First-principles data

- PbSnAs2 (R3m): PBEsol+D3(BJ) (remark: doubtful: the gap is so narrow that the bands may be crossed or inverted) calculated band gap 0.06 eV
- Al₃B₅N₈ (Pmm2): HSE06@PBE calculated band gap 4.10 eV
- AgC₆ (P6/mmm): PBEsol (remark: doubtful) density 3.194 g/cm³, lattice constant c 5.983 Å
- rock-salt hafnium mononitride: revPBE density of states within about 0.2 eV of the Fermi level 0.299 states/eV per atom, mean Fermi velocity 11.03 10⁵ m/s
- delafossite copper scandium oxide (R3̄m), at 6 GPa: PBE density of states within about 0.2 eV of the Fermi level 1.051 states/eV per atom
- Na₂Be₂O₃ (P2₁/c): PBEsol lowest optical phonon at the zone centre (negative if imaginary) 99.80 cm⁻¹
- beta′-TiNi₂Al: PW91 density of states within about 0.2 eV of the Fermi level 0.868 states/eV per atom, mean Fermi velocity 3.071 10⁵ m/s
- ordered Na₀.₅Li₀.₅YTe₂ (Cm): SevenNet-l3i5 (machine-learned potential) (remark: without LO-TO splitting) top optical phonon 229 cm⁻¹